DFT results

Crystal, Symmetry, System, Theory, Result
YAgScGaO5, No. 157, -, r2SCAN meta-GGA, vertical energy gap from the conduction band edge to the next band up 1.30 eV; smallest separation ΔE_min to the next band for near-edge hole states 0.00 eV; mh* along the lightest direction 2.26 mₑ; absolute VBM offset between spin channels 0.00 eV; energy separation to the next band at the valence band maximum 0.00 eV
barium yttrium fluoride Ba7YF17, No. 216, (110) slab, r2SCAN meta-GGA, surface energy per unit area 0.45 J/m2